Computed values

Formula  Symmetry  Case  Method  Remark  E_vac − EF [eV]
pyrite-type GeN₂(110) slab  Pa-3  slab thickness = 6.6 Å  WC  -  4.9
GaY₃Zn₂(110) slab  P4/mmm  slab thickness = 9.9 Å  hybrid DFT (HSE06)  -  3.6
LaScNi2Ga2  P-3m1  (10-10) surface, 11.0 Å film  DFT (r2SCAN)  -  4.4
AgAuMg₂  -  (110)-oriented film, approximately 9 Å thick, with Pd on the outermost Ag sites  hybrid DFT (HSE06)  doubtful: the k-mesh, or the interpolation on it, may be too coarse  4.0